Computed values

formula; space group; system; theory; remark; result
O-site N dopant in amorphous InGaZnO (In/Ga/Zn = 3/1/1); -; O site originally coordinated by Zn (1.92 Å) and two In (2.06 and 2.08 Å); DD-PBE0; "a learned potential made the glass; not checked against measurements, and a related check on crystals missed; a single hole may be bound too weakly; one site in one model"; "transition level ε(+/0) measured down from the CBM 1.07 eV; transition level ε(0/-) measured down from the CBM 0.91 eV; transition level ε(+/0) measured from the VBM 1.87 eV; transition level ε(0/-) measured from the VBM 2.02 eV"
Ni2ScAl; Fm-3m; -; TASK; not checked against measurements; "specific Sharvin conductance, (001) plane 0.697 ×10¹⁵ S/m²; specific Sharvin conductance, (110) plane 0.835 ×10¹⁵ S/m²; specific Sharvin conductance, (111) plane 0.923 ×10¹⁵ S/m²; orientation-averaged ballistic conductance per unit area 0.833 ×10¹⁵ S/m²"
Si(100)-2×1 saturated with one OH and one H per dimer (OH groups aligned on one side of the row); -; "band of the Hf-O stretch of O bonded to Hf and Si (mixed with the motion of the slab's own bonds; one mode per cell) at the reacting site after the step O-H* + Hf(NEtMe)4 → O-Hf(NEtMe)3* + HNEtMe, 1.2 nm² surface cell"; rev-vdW-DF2; the product may have lower forms; vibrational frequency in the harmonic approximation 455 1/cm
Zn-Mo co-doped h-BN-like GaN (6.25% Zn, 2.08% Mo of cation sites), constrained to be planar; -; σ = 0, single SQS configuration, Ga₄₄Zn₃MoN₄₈; LDA; not checked against measurements; energy relative to the wurtzite phase 423.0 meV per formula unit
hydroxylated monoclinic HfO₂(1̄11) surface (2.3 terminal OH/nm², 2.3 bridging OH/nm²); -; Cl atom (bonded to Al, and to Hf of the surface) of intact adsorbed AlMe2Cl, areal coverage of 0.76 per square nanometer; HSE06 ΔSCF on r²SCAN+rVV10 geometries; not checked against measurements; core-level Cl 2p3/2 binding-energy shift (relative to Cl bonded to Al in gaseous AlMe2Cl) -1.59 eV
clean TiN(100); -; "reaction [C6H5N]H* + MoF6 → [C6H5N]MoF5* + HF at a full inhibitor layer of aniline (bound by aniline → C6H6N* + ½ H2; 4.5 per nm²), less one molecule per cell,, surface cell area 1.78 nm²"; optB88-vdW//r²SCAN+rVV10; not checked against measurements; ΔE, separated reactants → separated products -2.35 eV
reaction Mo(N(CH3)2)4(g) + Si2H6(g) → MoSi2(s) + 4 HN(CH3)2(g) + H2(g); -; -; ωB97M-V with measured sublimation enthalpies and rev-vdW-DF2's formation energy of the solid; this method missed its lab check; reaction enthalpy at 298 K -4.35 eV
Cu segregant at the Ti-terminated Al(111)/TiN(111) coincidence interface; -; solute coverage 1 atom per 0.90 nm², 13:12 coincidence cell, 16.1° rotation, TiN strained -1.7% and -1.7%; r2SCAN; "this method missed its lab check; an idealized interface, with no sites tried inside the TiN; the fracture surfaces are metastable; a lower, rearranged form isn't counted; the conductor would break within itself first"; "Rice-Wang embrittlement energy per solute atom, signed negative for embrittlers and positive for cohesion enhancers, solute ending up on the TiN fracture surface 0.56 eV; areal change in work of separation caused by the solute (negative if embrittling), solute on the TiN fracture surface 0.10 J m-2"
the gas-phase ligand exchange SiCl4 + SiH(CH3)3 → SiHCl3 + SiCl(CH3)3; -; -; ωB97X-D3(BJ); -; "length of the first reactant's silicon–chlorine bond undergoing reaction 2.02 angstrom; BO_Mayer(Si–Cl) of the reacting bond in reactant 1 1.25; net charge on the Si atom in reactant 1 by Hirshfeld partitioning 0.34 e; second reactant's reacting Si–H bond length 1.49 angstrom; Mayer bond order of the second reactant's reacting silicon–hydrogen bond 0.94; Hirshfeld charge at the Si center of the second reactant 0.36 e"
Al(100) slab, initially bare, with Cl surface coverage of 3.1 atoms per square nanometre; -; removal of one surface atom as AlCl(g), 1.27 nm² supercell; RPBE//r²SCAN+rVV10; "not checked against measurements; a rebuilt layer, which a real surface needn't reach; an upper bound"; ΔE_rem (minimum over sites found, any ligands supplied by the surface) 1.48 eV
the gas-phase ion-pair formation e⁻ + MoOFCl → MoOF⁺ + Cl⁻ + e⁻; -; -; PBE0-D3(BJ)//ωB97X-D3(BJ); not checked against measurements; 0 K thermochemical threshold energy 9.33 eV
gaseous ZnCl2(C2H4); -; -; PBE0-D3(BJ); -; "d(Zn-Cl), centre to ligand 2.105 angstrom; shortest Zn-C distance, centre to ligand 2.581 angstrom; d_max(Zn-C), center to ligand 2.585 angstrom; intrinsic atomic orbital charge on the central Zn 1.36 e; Bader charge of the central Zn atom 1.10 e"
transition state of the gas-phase protolysis Rh(cod)Cp + HCl → Rh(cod)Cl + CpH; -; "singlet path; cod: 1,5-cyclooctadiene"; ωB97X-D3(BJ); -; "bond-breaking Rh···C distance 2.23 angstrom; Mayer bond order of the breaking Rh–C bond 1.82; bond-breaking H···Cl distance 1.89 angstrom; Mayer bond order of the breaking H–Cl bond 0.30; r_Rh–Cl (forming bond) 3.52 angstrom; BO_Mayer(Rh–Cl) of the forming bond 0.15"
the aqueous equilibrium [Zn(HO2)(H2O)5]⁺ + HO2⁻ ⇌ [Zn(HO2)2(H2O)3] + 2 H2O; -; ligand, in any protonation state: peroxide; DLPNO-CCSD(T)/CBS//B3LYP-D4 plus ωB97M-V/SMD solvation with no outer waters; "the same calculation in ωB97M-V/SMD missed its lab check; the method's mean absolute error on like measurements is 9.5 log units"; log K for binding at 25 °C 11.5
clean tungsten (110) surface; -; reaction SiMe3Cl → SiMe3* + Cl* (SiMe3Cl = chlorotrimethylsilane), surface cell area 1.13 nm²; rev-vdW-DF2//r²SCAN+rVV10; r2SCAN+rVV10 missed its lab check on barriers; "activation barrier relative to the adsorbed state 0.48 eV; ΔE‡ relative to the separated reactants -0.18 eV"
nickel silicide (Ni₂Si); Pnma; substitutional Co impurity at the Si site; RPBE; not checked against measurements; "relative formation energy of Co (most stable site = 0) under extreme Ni-rich conditions, at which a native defect forms at no energy cost 0.32 eV; relative formation energy of Co (most stable site = 0) under extreme Si-rich conditions, at which a native defect forms at no energy cost 3.38 eV; formation energy above that of the most favorable Co site, for chemical potentials at the middle of their allowed range 1.85 eV"